Task: estimate the rev-vdW-DF2 result for tungsten dioxydifluoride (WO2F2) (space group Pmc21, orthorhombic).
Answer: theoretical direct band gap 3.019 eV

Task: estimate the PET-MAD-S 1.6 (machine-learned potential) result for ScVSiGe (space group Pmc21, orthorhombic) (ε_biax = -1.6% in the (100) plane).
Answer: volume per atom 15.6 A^3/atom